Computed values

1. pseudomorphic In0.5Al0.5As on In0.5Ga0.5As(001), Al atom (bonded to 4 As at 2.48 Å; 6.6 Å into the In0.5Al0.5As from the interface) in a stack: PBEsol ΔSCF on HSE06 geometries (remark: atoms' shifts narrowly missed their lab check; one small model of the interface; the alloy is an ordered stand-in; the frozen core made Al's shifts 12% off in test molecules) aluminum 2p binding energy minus its average over the interior of the In0.5Al0.5As 0.00 eV, initial-state shift ΔEB of the Al 2p level relative to its mean in the interior of the In0.5Al0.5As 0.00 eV, final-state part of the Al 2p CLS (vs. In0.5Al0.5As interior mean) 0.00 eV
2. CH2NC* → CH2* + CN* on Si-terminated CoSi2(111): harmonic transition-state theory on r2SCAN+rVV10//rev-vdW-DF2 (remark: the same calculation in rev-vdW-DF2 missed its lab check on barriers) 200 °C forward rate constant, log10(k/s⁻¹) 2.9, 300 °C forward rate constant, log10(k/s⁻¹) 4.8, 400 °C forward rate constant, log10(k/s⁻¹) 6.1, log10 kb (s⁻¹ per site, unit coverages) at 300 °C 1.0
3. amorphous SiO2 with 4.1 OH/nm², reaction O-H* + Ru(C6H6)(chd) → O-Ru(C6H6)(chd·H)* (Ru(C6H6)(chd) = (benzene)(1,3-cyclohexadiene)ruthenium) at a full inhibitor layer of bis(dimethylamino)dimethylsilane (bound by SiMe2(NMe2)2 + H* → SiC4H12N* + C2H7N; 2.1 per nm²), 1.45 nm² cell, gas at 10 Pa: transition-state theory on optB88-vdW//r2SCAN+rVV10 (remark: not checked against measurements; one patch of a glass that a learned potential made; the slab has a lower form; with estimated vibrations) Arrhenius activation energy for reaction from the adsorbed state (250 °C) 2.07 eV, log10 of the rate constant from the adsorbed state in s⁻¹ at 250 °C -7.4, log10(k_rev/s⁻¹) at 250 °C 6.7, log10 of the gross forward rate per site in s⁻¹ at 250 °C, not corrected for the reverse reaction -12.3
4. dizirconium silicide (Zr2Si) [I4/mcm], 0.2 at.% excess Zr: RPBE + transition-state theory with r2SCAN vibrations (remark: the same calculation in r2SCAN missed its lab check on diffusion in compounds; a lower path may exist) Arrhenius activation energy of the basal-plane mass-transport diffusion coefficient of Si (not the tracer coefficient) at 300 °C 4.84 eV, log10 D of Si (D in cm²/s, net transport, not tracer) at 100 °C, perpendicular to the c axis -68.1, log10 D of Si (D in cm²/s, net transport, not tracer) at 300 °C, perpendicular to the c axis -45.1, log10 D of Si (D in cm²/s, net transport, not tracer) at 400 °C, perpendicular to the c axis -38.8
5. (131) twin boundary containing interstitial N atoms in TiSi2 (Strukturbericht C54), 1.37 solute atoms per nm², with a the shortest axis and c the longest: DFT-PBEsol (remark: not checked against measurements) E_seg (best site, relative to the matching site in bulk TiSi2, negative if bound) -1.08 eV
6. unsupported (101) nanosheet comprising 6 cationic layers of t-Hf0.5Zr0.5O2 (P42/nmc), indexed on a 3.6 × 3.6 × 5.2 Å cell, Hf and Zr in alternate planes, bare, doped with 1 Ti for Hf per 45 Å² cell, dopants in the second cation layer: r2SCAN+rVV10 (remark: this method missed its lab check) E_segr relative to Ti in the middle of the slab (negative means segregation is preferred) -0.062 eV per Ti
7. amorphous multicomponent oxide with In, Ga and Zn cations in a mole ratio of 5:1:6, metal atom (of those within 4 Å) whose 1s level changes most at an O vacancy (charge +2): DFT (r2SCAN) (remark: such values missed their lab check, which had only other elements; a learned potential made the glass; some sites aren't minima in HSE06; some sites include a lasting rearrangement of the glass) average magnitude of C_Q = e²qQ/h for ¹¹⁵In over 8 sites where the species is In 326 MHz, lower end of the range of ¹¹⁵In C_Q magnitudes at 8 indium sites 172 MHz, ¹¹⁵In C_Q magnitude (max. of 8 In sites) 589 MHz, 1σ dispersion in the magnitude of C_Q (e²qQ/h) for ¹¹⁵In over 8 indium sites 142 MHz, mean absolute ¹¹⁵In NQCC (C_Q) for the 4 sites with 4 O in the first coordination shell 409 MHz, mean absolute ¹¹⁵In NQCC (C_Q) for the 3 sites with 5 O in the first coordination shell 240 MHz
8. aqueous-phase Si–Br cleavage through HF attack on a Si(SiH3)3–Br cluster representing silicon after halogen etching, no further explicit waters, etchant at 1 mol/L, direct path with no adduct: ωB97M-V/SMD//B3LYP-D4 (remark: this method missed its lab check) Gibbs energy change ΔG for forming the prereaction complex from the separated reactants at 25 °C 24.1 kJ/mol, activation free energy with respect to the isolated reactants at 25 °C (Si–Br scission with Si–F formation and H transfer) 148.7 kJ/mol, relative Gibbs energy of the post-reaction complex (25 °C, separated reactants as zero) 15.9 kJ/mol
9. β-Si3N4(0001) with 6.0 NH2 and 6.0 NH per nm², band of the N-H stretch of weakly hydrogen-bonded NH bonded to two Si (2 modes per cell) at the reacting site before the step Mo(CO)6 → Mo(CO)5* + CO, 1.5 nm² cell: r2SCAN+rVV10 avg. bond length (stretching bonds) 1.021 Å, Cartesian interatomic force constant along the bond 38.1 eV/Å², H···N hydrogen-bond length 2.24 Å
10. silicon (Si), carbon-indium pair (C_Si–In_Si), charge -1, atom: Si with 3 Si at 2.33 to 2.35 Å and 1 In at 2.56 Å, 2.6 Å from the defect: HSE06 ΔSCF on r2SCAN geometries (remark: such values missed their lab check; one k-point can split like atoms by about 0.3 eV; the frozen core may make Si's shifts 10 to 20% too large) Si 2p core-level shift relative to the perfect crystal -0.80 eV
11. non-crystalline Al2O3 with 7.2 F atoms per square nanometre, top Al atom (originally bonded to 2 O and 2 F) carrying 1 HCOO (the surface has 1 F fewer), 1.11 nm² cell: r2SCAN+rVV10 (remark: one patch of a glass that a learned potential made; the surface is metastable, as it has a lower form) net Bader charge on the Al atom 2.59 e, net Bader charge of all ligands -0.88 e, outward relaxation of the Al atom 0.54 Å, minimum Al-surface bond length 1.77 Å, number of bonds still linking the Al atom to the surface 2
12. the gas-phase reaction AsH2(CF3) → AsH + CHF3: PBE0-D3(BJ) modulus of the imaginary harmonic frequency of the transition structure 452 cm-1, length of the As-H bond being cleaved at the first-order saddle point 1.659 Å, length of the As-C bond being cleaved at the first-order saddle point 2.489 Å, RTS(C-H) for bond formation 1.286 Å
13. a free-standing (011) film of 8 cation layers cut from polar orthorhombic (Pca21) Hf0.5Zr0.5O2, polar axis c, Hf and Zr in alternate planes, with 1 HCl taken up on each face per 37 Å² cell: r2SCAN+rVV10 (remark: not checked against measurements; it may have no barrier to the lower form; sensitive to the arrangement of H; only metastable; the k-mesh can miss a band edge) χ (bulk CBM, P⁺ surface) 2.09 eV, electron affinity from the bulk CBM at the negative polar surface 4.70 eV
14. hexagonal boron nitride, oxygen substituting for nitrogen (O_N): r2SCAN+rVV10 with HSE06 band edges + a polaron self-interaction correction (remark: such peaks were too low in GaN; this method missed its lab check on levels) photoluminescence peak energy for radiative recombination of a valence-band hole with the defect in charge state 0 2.66 eV
15. amorphous multicomponent oxide with In, Ga and Zn cations in a mole ratio of 3:1:2, Zn atom (bonded to 4 O at 1.94 to 1.99 Å), defect-free, quenched sample 4: LAK on r2SCAN geometries (remark: such values missed their lab check; a learned potential made the glass) ⁶⁷Zn NMR quadrupolar coupling parameter C_Q 11.7 MHz
16. C_Ta in ε-TaN(10-11) (N termination, site depth 3.3 Å), C relaxes off the site: rev-vdW-DF2 (remark: this method missed its lab check on pure metals) ΔE for host + CH4(g) → host with C in place of one Ta + 2 H2(g) + Ta(s) 6.60 eV
17. LaAuSb [P63/mmc], r2SCAN structure: DFT (r2SCAN) (remark: without dispersion, so weakly bound layers or chains may lie too far apart; its Fermi surface is small, so slight doping could change this greatly) Sharvin conductance per unit area through the (0001) plane 0.0157 ×10¹⁵ S/m², Sharvin conductance per unit area through the (10-10) plane 0.0234 ×10¹⁵ S/m², Sharvin conductance per unit area through the (11-20) plane 0.0232 ×10¹⁵ S/m², Sharvin conductance per unit area through the (10-11) plane 0.0232 ×10¹⁵ S/m²
18. gas-phase reaction Li(Me-amd) → Li + Me-amd, Me-amd: N,N'-dimethylacetamidinato: a collision-limit estimate on r2SCAN-D4//PBE0-D3(BJ) (remark: not checked against measurements) log10 k∞ (s⁻¹), upper bound, 200 °C -21.4, log10 k∞ (s⁻¹), upper bound, 300 °C -14.7, log10 k∞ (s⁻¹), upper bound, 400 °C -10.1
19. an O vacancy holding one H in amorphous In-Zn oxide (In:Zn = 2:1), charge +1, with H bonded to Zn at 1.93 Å, In at 1.97 Å, In at 2.04 Å, and 2.60 Å from the nearest O: DFT (r2SCAN) (remark: a learned potential made the glass; this method's wavenumbers just missed their lab check) largest harmonic wavenumber of the hydrogen vibrations 1241 cm-1, q_Bader(H) -0.49 e
20. bare (110)-oriented tungsten surface, Cl atom (in Cl4Mo; bonded to Mo, and to 3 W of the surface; one of 2 alike) of the adsorbed product of the step MoCl5 → MoCl4* + Cl*, coverage 0.88 per nm²: r2SCAN+rVV10 (remark: the product may have lower forms) bond distance R(Cl–Mo) 2.59 Å, shortest Cl–W_surf bond distance 2.53 Å, longest adsorbate–surface Cl–W bond 2.84 Å, Δz above the uppermost heavy atom of the adsorbate-free surface 2.1 Å
21. adsorbed OH on bare Ir(111), coverage 0.98 per nm², intact: r2SCAN+rVV10 total Bader charge summed over the adsorbate atoms, net of nuclear charge -0.42 e, work function change upon adsorption -0.21 eV, size of the Hirshfeld-partitioned spin moment on the adsorbed species 0.00 μB
22. gas-phase dissociative ionization e⁻ + Ru(CO)(PMe3) → Ru(CO)⁺ + PMe3 + 2 e⁻: B2GP-PLYP-D3(BJ)//ωB97X-D3(BJ) (remark: not checked against measurements; a ground state's spin is unsure) thermodynamic energy threshold E_thr at 0 K 9.95 eV
23. Cu (111), bare, reaction thiophene → C4H3S* + H* (by C-H scission), 0.88 nm² cell, gas at 10 Pa: transition-state theory on optB88-vdW//r2SCAN+rVV10 (remark: r2SCAN+rVV10 missed its lab check on sticking probabilities) Arrhenius activation energy for reaction from the adsorbed state (250 °C) 1.33 eV, log10 of the rate constant from the adsorbed state in s⁻¹ at 250 °C -0.2, log10(k_rev/s⁻¹) at 250 °C 4.7, log10 of the reaction probability at 250 °C -10.8
24. gaseous AlEt3(py), py: pyridine: PBE0-D3(BJ) Al-C bond length (central atom to ligand) 1.989 Å, Al-N bond length (central atom to ligand) 2.048 Å, IAO partial charge of the central Al atom 1.01 e, Bader charge of the central Al atom 2.34 e